| formula | space group | case | method | result | observed |
|---|---|---|---|---|---|
| monoclinic CoGe | C2/m | +4.5% shear strain between [010] and [100] | PBEsol | density of states within about 0.2 eV of the Fermi energy 0.568 states/eV per atom; strain-induced change in total energy 8.929 meV per atom; σ_shear 4.907 GPa | - |
| ordered Hf₀.₅Zr₀.₅O₂ | P4̄m2, #115 | +2.4% [001] uniaxial strain | SCAN | theoretical smallest direct gap 5.017 eV | - |
| La2ScFeO6 | R-3 | at 5 GPa | mBJ | magnetic moment 0.10 μ_B/atom | - |
| HfSn3O8 | Cm | - | PBEsol | calculated density 6.458 g/cm^3; average nearest-neighbour interatomic distance 1.994 Å; a-axis lattice constant 13.02 Å; b-axis lattice constant 3.973 Å; cell parameter along the c axis 6.887 Å; conventional unit cell angle β 107.0 degrees | - |
| TiWO4 | I-4m2 | -2.25% biaxial strain in the (001) plane | PET-MAD-S 1.6 (machine-learned potential) | strain-induced change in total energy 24.10 meV per atom; mean in-plane normal stress in the tension-positive convention -16.40 GPa | - |
| Bi1 Fe1 I1 | Pmn2₁, #31 | - | LAK | density of states within about 0.2 eV of the Fermi energy 0.431 states/eV per atom; spin polarization near the Fermi level -21.01 %; max. atomic spin moment m_s 2.541 μB | - |
| fcc titanium | - | - | PBE | calculated density 4.590 g/cm^3; average nearest-neighbour interatomic distance 2.904 Å; a-axis lattice constant 4.107 Å; average Ti-site bond length (12 nearest neighbors) 2.904 Å | Ti (P63/mmc): density = 4.5 g/cm³ (wire); Ti (fcc, Fm-3m): a = 4.116 Å (film, nanostructure, nanocrystalline, ECR plasma sputtered on NaCl, X-ray and electron diffraction) |
| RbC8 | P6/mmm | - | PBE | density of states within about 0.2 eV of the Fermi energy 0.240 states/eV per atom | - |
| hafnium disulfide | - | two-dimensional (2D) nanosheet | PBE | electron affinity (EA) 5.11 eV | - |
| B2 N1 P1 | R3m, #160 | -2.4% biaxial strain parallel to (0001) | LDA | volume 8.2 Å³/atom | - |
| Li3N | P6/mmm | -1% biaxial strain in the (0001) plane | PBE | strain-induced change in total energy 1.081 meV per atom; mean in-plane normal stress in the tension-positive convention -1.607 GPa | - |
| ordered Hf₀.₂₅Zr₀.₇₅C | Pm3̄m, #221 | [111] axis strained by +2%, remaining dimensions unchanged | WC | density of states within about 0.2 eV of the Fermi energy 0.137 states/eV per atom | - |